Calculated properties

1. MgCr₃VSe₈ [R3m], same cell size and shape as MgCr₃VS₈: DFT (r2SCAN) mean nearest-neighbour (NN) spacing 2.390 angstrom, average distance from the Se site to its first coordination shell 2.444 angstrom
2. Ag₃Cu₄ [I4/mmm], -1% biaxial strain parallel to (001): BLYP electronic DOS in a window of about ±0.2 eV centered on the Fermi energy 0.289 states/eV per atom
3. Ag₂MgZrSeS₃ [Pm]: DFT (r2SCAN) calculated minimum vertical band gap 1.371 eV
4. Y₃Sc₃RhPbSi [P6̄], -2.4% biaxial strain parallel to (0001): DFT-PBEsol (remark: doubtful: the average over energy may be far from the value at the Fermi level itself, and can even change the other way) electronic DOS in a window of about ±0.2 eV centered on the Fermi energy 1.036 states/eV per atom
5. RhC₄N₂H₄Br₂ [Cmmm]: rVV10 electronic DOS in a window of about ±0.4 eV centered on the Fermi energy 0.133 states/eV per atom, spin polarization near EF 36.13 %, largest on-site spin moment 0.574 μB
6. InS [P6₃/mmc], at p = 4 GPa: HSE06+D3 a 3.784 angstrom, c-axis lattice parameter 15.58 angstrom, ρ 5.048 g/cc, mean nearest-neighbour (NN) spacing 2.481 angstrom, shortest bond length from S to its first coordination sphere 2.481 angstrom, distance from sulfur to the furthest atom in its first coordination sphere 2.481 angstrom; vs expt.: InS (Pnnm) at ambient pressure: density 5.18 g/cm³
7. TiNb₂WCo₂ [I4mm], +1.5% biaxial strain parallel to (001): DFT (r2SCAN) a 4.505 angstrom, c-axis lattice parameter 17.73 angstrom, ρ 9.883 g/cc, mean nearest-neighbour (NN) spacing 2.671 angstrom, shortest bond length from Ti to its first coordination sphere 2.627 angstrom, distance from titanium to the furthest atom in its first coordination sphere 3.186 angstrom
8. Ga4Al2As3Sb3 [P3m1], +3% biaxial strain in the (0001) plane: hybrid DFT (HSE06) calculated minimum vertical band gap 0.232 eV
9. Ag₄SeF₂ [I4/mmm]: rev-vdW-DF2 volume per atom 20.9 Å³/atom
10. Co₂NiAg₃ [P3m1]: DFT-PBEsol electronic DOS in a window of about ±0.2 eV centered on the Fermi energy 1.013 states/eV per atom, spin polarization near EF -68.77 %, largest on-site spin moment 1.775 μB
11. PdAgZnIn [F-43m]: PET-OMat-S (machine-learned potential) formation energy -0.25 eV/atom
12. LaCu2AsP [Cmcm]: PET-OMat-S (machine-learned potential) volume per atom 18.0 Å³/atom